An ordered monolayer of the phosphonic acid C12H27O3P (R-PO(OH)2 → RPO3H* + ½ H2, R = dodecyl) on (111) face of bare copper (surface density 5.21 molecules per nm², 2 in each cell) was studied in rev-vdW-DF2 (remark: this kind of calculation missed its lab check; such changes were mostly too negative), where its overlayer-induced change in work function ΔW equals -1.08 eV.
Within rev-vdW-DF2, an ordered monolayer of the alkyne C8H6 (Si-H* + R-C≡CH → Si-CH=CHR*, R = phenyl) on H-terminated Si(111) (one H per surface Si atom) (surface density 3.91 molecules per nm², 2 in each cell) (remark: this kind of calculation missed its lab check; such changes were mostly too negative) is found to have a work function change upon coating (vacuum level shift, no band bending) of -0.93 eV.
Within rev-vdW-DF2, an ordered monolayer of the carboxylic acid C12H24O3 (R-COOH → RCOO* + H*, R = 11-hydroxyundecyl, H* on a surface anion) on unmodified Cu₂O (111) surface (surface density 3.23 molecules per nm², 1 in each cell) (remark: this kind of calculation missed its lab check; such changes were mostly too negative; a non-stoichiometric surface may be more stable; protons moved, so the layer isn't quite the equation's product; includes a rearrangement of the surface) is found to have a work function change upon coating (vacuum level shift, no band bending) of -1.13 eV.
Within optB88-vdW on rev-vdW-DF2 geometries, an ordered monolayer of the silanetriol C2H8O3Si (O-H* + R-Si(OH)3 → O-Si(OH)2R* + H2O, R = ethyl) on α-quartz SiO₂(0001) surface with a geminal silanol density of 9.7 nm⁻² (surface density 3.25 molecules per nm², 2 in each cell) (remark: this kind of calculation missed its lab check; such changes were mostly too negative; the silanes aren't cross-linked) is found to have a work function change upon coating (vacuum level shift, no band bending) of -0.92 eV.
Within BEEF-vdW on rev-vdW-DF2 geometries, an ordered monolayer of the thiol C11H24S (R-SH → RS* + H*, R = undecyl, H* on a surface anion) on pristine (0001) face of the α polymorph of Al₂O₃ (surface density 2.56 molecules per nm², 1 in each cell) (remark: this kind of calculation missed its lab check; such changes were mostly too negative) is found to have a work function change upon coating (vacuum level shift, no band bending) of 0.27 eV.
An ordered monolayer of the thiol C6H6S (R-SH → RS* + ½ H2, R = phenyl) on bare TiN(100) (3.74 molecules per nm², 1 per cell) was studied in rev-vdW-DF2 (remark: this kind of calculation missed its lab check; such changes were mostly too negative), where its overlayer-induced change in work function ΔW equals 0.84 eV.
An ordered monolayer of the alkyne C8H6 (R-C≡CH → RCC* + ½ H2, R = phenyl) on (110) face of bare tungsten (surface density 4.72 molecules per nm², 2 in each cell) was studied in BEEF-vdW on rev-vdW-DF2 geometries (remark: this kind of calculation missed its lab check; such changes were mostly too negative), where its overlayer-induced change in work function ΔW equals -0.97 eV.
An ordered monolayer of the sulfonic acid C8H18O3S (R-SO3H → RSO3* + H*, R = octyl, H* on a surface anion) on bare anatase TiO₂(101) slab (surface density 2.58 molecules per nm², 1 in each cell) was studied in rev-vdW-DF2 (remark: this kind of calculation missed its lab check; such changes were mostly too negative), where its work function change upon coating (vacuum level shift, no band bending) equals -0.20 eV.